formula; symmetry; functional; remark; result; measured
orthorhombic dicalcium ferrite (Ca2Fe2O5); Pmmm; r2SCAN+U; -; magnetization M 0.00 μB per atom; -
monoclinic LiNiVF7; C2; PBE+U; -; E_form -2.89 eV per atom; -
ThHfIr2; P21/m; r²SCAN; -; "density 15.99 g cm⁻³; energy relative to competing phases 82 meV per atom; cohesive energy of the solid 7.63 eV per atom; density of states at the Fermi level 0.65 per eV per atom"; -
monoclinic C6H6O4N2S; Cc; r2SCAN+D4; -; magnetization M 0.00 μB per atom; -
rhombohedral ScCrS3; R3c; r²SCAN; -; E_form -1.55 eV per atom; -
tetragonal K2Be5H12; P-4; HSE; -; calculated smallest direct gap 5.44 eV; -
Rb7V2Cl11; C2/m; r2SCAN+U; -; E_form -2.02 eV per atom; -
orthorhombic ZrHgGa; Cmmm; r²SCAN; -; volume 19.8 Å3/atom; -
orthorhombic BeSiO3; C2221; r2SCAN0; -; "calculated smallest direct gap 9.51 eV; density 3.09 g cm⁻³; energy relative to competing phases 149 meV per atom"; -
Ag3VS4; P-43m; GGA-PBE; -; volume 27.3 Å3/atom; -
NiFeOF3; P-421m; r2SCAN+U; -; "density 4.68 g cm⁻³; energy relative to competing phases 43 meV per atom"; -
monoclinic ordered Cs0.2Rb0.8F; C2/m; r²SCAN; -; E_form -2.82 eV per atom; -
tetragonal TaWSe; P4/nmm; r2SCAN+rVV10; -; "density 13.38 g cm⁻³; energy relative to competing phases 199 meV per atom; cohesive energy of the solid 6.82 eV per atom; density of states at the Fermi level 0.53 per eV per atom"; -
tetragonal GdPt3Si; P4mm; r²SCAN; the magnetic order is undecided; magnetization M 0.00 μB per atom; -
monoclinic NbTeIBr2; P2/c; r2SCAN+rVV10; -; magnetization M 0.00 μB per atom; -
MgH2; Pbca; r²SCAN; -; E_form -0.22 eV per atom; MgH2 (TiO2 type, P42/mnm): formation enthalpy -17.79 kcal/mol, or -0.2572 eV/atom
Th(AsO4)Cl; C2/m; r²SCAN; -; volume 17.2 Å3/atom; -
triclinic Sr2Hf2Ta2O11; P-1; HSE; -; calculated bandgap energy 5.08 eV; -
PaU2Se6; P-62m; HSE; -; density 9.20 g cm⁻³; -
LiBH4; P63mc; r²SCAN; -; volume 7.9 Å3/atom; -
trigonal ScTiTaNbCN3; P3m1; r²SCAN; -; volume 10.5 Å3/atom; -
cubic GdMgPtPb; F-43m; r2SCAN+rVV10; -; E_form -0.49 eV per atom; -
tetragonal Li3TlP2; I-42d; HSE; -; calculated bandgap energy 1.36 eV; -
monoclinic K2Ag2F9; C2/m; r2SCAN+rVV10; the magnetic order is undecided; magnetization M 0.00 μB per atom; -